formula & system & theory & remark & result \\
\hline
the reaction cyclo[CCCH(O)CHCHCH]* → CHCHCHCCCHO* on Ru(10-11) & - & rev-vdW-DF2 & this method missed its lab check & activation barrier from the adsorbed reactant 0.72 eV \\
loss of one H atom from adsorbed CH3CHCH to the Mo(111) surface, leaving CH3CCH* and H* & - & RPBE//rev-vdW-DF2 & - & activation barrier from the adsorbed reactant 0.70 eV \\
surface decomposition of Al(CH3)2ClI* to Al(CH3)2Cl* + I* on the Al termination of Al3Ti(110) & - & rev-vdW-DF2 & this method missed its lab check & activation barrier from the adsorbed reactant 0.48 eV \\
loss of one H atom from adsorbed CH2C(O)O to the Rh(111) surface, leaving CHC(O)O* and H* & - & RPBE//rev-vdW-DF2 & - & activation barrier from the adsorbed reactant 0.65 eV \\
dissociation of MoOCl2* into MoCl2* and O* on Si-terminated hexagonal MoSi2(10-11) & - & r²SCAN+rVV10//rev-vdW-DF2 & the same calculation in rev-vdW-DF2 missed its lab check & activation barrier from the adsorbed reactant 0.97 eV \\
reaction Ni(Cp)* → Ni(cyclo[CCHCHCHCH])* + H* on Si-terminated NiSi2(111) & - & r²SCAN+rVV10//rev-vdW-DF2 & the same calculation in rev-vdW-DF2 missed its lab check & activation barrier from the adsorbed reactant 1.97 eV \\
reaction Sc(CH3NCH2)* → Sc* + CH3NCH2* on Al/Sc-terminated Al3Sc(111) & - & optB88-vdW//rev-vdW-DF2 & the same calculation in rev-vdW-DF2 missed its lab check; the saddle is mainly another motion than the bond's breaking & activation barrier from the adsorbed reactant 0.96 eV \\
Mo–F bond scission of MoF* to Mo* + F* over the Si termination of Mo3Si(110) & - & r²SCAN+rVV10//rev-vdW-DF2 & the same calculation in rev-vdW-DF2 missed its lab check; the saddle has no imaginary mode on a rigid slab; an earlier saddle may be higher & activation barrier from the adsorbed reactant 1.11 eV \\
elementary step CCCCC* → CCCC* + C* on NbSi2(10-12) with Si termination & - & rev-vdW-DF2 & this method missed its lab check; the surface itself rearranges & activation barrier from the adsorbed reactant 1.30 eV \\
reaction Ta((CH3)3CN)(N(CH3)2)* → Ta(N(CH3)2)* + (CH3)3CN* on Al-terminated Al3Ta(110) & - & rev-vdW-DF2 & this method missed its lab check & activation barrier from the adsorbed reactant 1.75 eV \\
the reaction SiH2I* → SiH2* + I* on Si-terminated MnP-type RhSi(011) (axes b < a < c) & - & RPBE//rev-vdW-DF2 & the top lies below the separated reactants or products & activation barrier from the adsorbed reactant 0.10 eV \\
surface decomposition of CH3CH* to CH3C* + H* on the Si termination of Mo5Si3(110) & - & optB88-vdW//rev-vdW-DF2 & the same calculation in rev-vdW-DF2 missed its lab check & activation barrier from the adsorbed reactant 0.61 eV \\
bond scission in Mo(NH3)(CO)4* to give Mo(NH3)(CO)3* and CO* on a β-Mo2N(001) slab terminated by Mo and N atoms & - & r²SCAN+rVV10//rev-vdW-DF2 & the same calculation in rev-vdW-DF2 missed its lab check; only an estimate, as no saddle converged & activation barrier from the adsorbed reactant 0.40 eV \\
reaction Ni(dmap)* → Ni* + dmap* on Ni/Si-terminated NiSi(111) & dmap: 1-dimethylamino-2-propoxide & RPBE//rev-vdW-DF2 & - & activation barrier from the adsorbed reactant 1.11 eV \\
reaction NiH(tmeda)Cl* → Ni(tmeda)Cl* + H* on Al/Ni-terminated NiAl(110) & tmeda: tetramethylethylenediamine & RPBE//rev-vdW-DF2 & further bonds break past the saddle & activation barrier from the adsorbed reactant 0.55 eV \\
the reaction cyclo[CH2CH2CH2CH2CH2CH]* → cyclo[CH2CH2CH2CH2CHCH]* + H* on Si-terminated C54-TiSi2(111) & - & r²SCAN+rVV10//rev-vdW-DF2 & the same calculation in rev-vdW-DF2 missed its lab check & activation barrier from the adsorbed reactant 1.49 eV \\
Ti(CH3)2Cl2* decomposition to Ti(CH3)Cl2* + CH3* on an Al-terminated γ-TiAl(110) slab & - & r²SCAN+rVV10//rev-vdW-DF2 & the same calculation in rev-vdW-DF2 missed its lab check; the energy of spin polarization is rev-vdW-DF2's; the slab's lower magnetic state isn't used & activation barrier from the adsorbed reactant 0.79 eV \\
dissociation of adsorbed CH3C(O)CHC(CH2)O into adsorbed CH3CCHC(CH2)O and O on the Co/Si-terminated CoSi(100) surface & - & optB88-vdW//rev-vdW-DF2 & the same calculation in rev-vdW-DF2 missed its lab check & activation barrier from the adsorbed reactant 1.38 eV \\
surface decomposition of SiCl2F* to SiCl2* + F* on the Si termination of TaSi2(10-12) & - & r²SCAN+rVV10//rev-vdW-DF2 & the same calculation in rev-vdW-DF2 missed its lab check; the saddle has no imaginary mode on a rigid slab; the top lies below the separated reactants or products & activation barrier from the adsorbed reactant 0.24 eV \\
loss of one H atom from adsorbed CNH2 to the W(110) surface, leaving CNH* and H* & - & rev-vdW-DF2 & this method missed its lab check & activation barrier from the adsorbed reactant 1.18 eV \\
cyclo[C(CHCH)CHCHCHCH]* → cyclo[C(CHC)CHCHCHCH]* + H* on the Al-terminated (100) surface of RuAl & - & optB88-vdW//rev-vdW-DF2 & the same calculation in rev-vdW-DF2 missed its lab check & activation barrier from the adsorbed reactant 1.07 eV \\
dissociation of adsorbed IrCl(CO)2 into adsorbed Ir(CO)2 and Cl on the Al/Ir-terminated IrAl(110) surface & - & r²SCAN+rVV10//rev-vdW-DF2 & the same calculation in rev-vdW-DF2 missed its lab check & activation barrier from the adsorbed reactant 0.35 eV \\
the reaction CH2CH* → CH2C* + H* on Al-terminated θ-CuAl2(001) & - & r²SCAN+rVV10//rev-vdW-DF2 & the same calculation in rev-vdW-DF2 missed its lab check & activation barrier from the adsorbed reactant 1.35 eV \\
loss of one H atom from adsorbed N(CH3)3 to the Pt(111) surface, leaving CH3N(CH2)CH3* and H* & - & RPBE//rev-vdW-DF2 & - & activation barrier from the adsorbed reactant 0.50 eV; energy of the transition state relative to the gas-phase reactant 0.34 eV \\
the reaction CHNH2* → NH2* + CH* on N-terminated ε-TaN(10-11) & - & optB88-vdW//rev-vdW-DF2 & the same calculation in rev-vdW-DF2 missed its lab check & activation barrier from the adsorbed reactant 0.39 eV \\
the reaction CH2CO* → CH2* + CO* on Ir(111) & - & optB88-vdW//rev-vdW-DF2 & the same calculation in rev-vdW-DF2 missed its lab check & activation barrier from the adsorbed reactant 0.48 eV; energy of the transition state relative to the gas-phase reactant -1.27 eV \\
the reaction CFO* → CF* + O* on Co(0001) & - & optB88-vdW//rev-vdW-DF2 & the same calculation in rev-vdW-DF2 missed its lab check & activation barrier from the adsorbed reactant 0.96 eV \\
elementary step SiH3N(C(CH3)(NCH3))(CH3)* → SiH2N(C(CH3)(NCH3))(CH3)* + H* on the (111) surface of copper & - & r²SCAN+rVV10//rev-vdW-DF2 & the same calculation in rev-vdW-DF2 missed its lab check; it probably has a faster way to split & activation barrier from the adsorbed reactant 0.03 eV; energy of the transition state relative to the gas-phase reactant -1.45 eV \\
reaction HN(CH3)2* → N(CH3)2* + H* on Si-terminated ZrSi2(021) (axes c < a < b) & - & r²SCAN+rVV10//rev-vdW-DF2 & the same calculation in rev-vdW-DF2 missed its lab check & activation barrier from the adsorbed reactant 0.83 eV; energy of the transition state relative to the gas-phase reactant -0.37 eV \\
the reaction TiCpCl* → Ti(Cp)* + Cl* on Si-terminated TiSi(210) (axes b < c < a) & - & RPBE//rev-vdW-DF2 & the top lies below the separated reactants or products & activation barrier from the adsorbed reactant 0.76 eV \\
the reaction Al(C2H5)2* → Al(C2H5)* + C2H5* on Al/Rh-terminated RhAl(110) & - & RPBE//rev-vdW-DF2 & - & activation barrier from the adsorbed reactant 0.22 eV \\
reaction SiCl* → Cl* + Si* on Ru/Si-terminated CsCl-type RuSi(110) & - & r²SCAN+rVV10//rev-vdW-DF2 & the same calculation in rev-vdW-DF2 missed its lab check & activation barrier from the adsorbed reactant 0.99 eV \\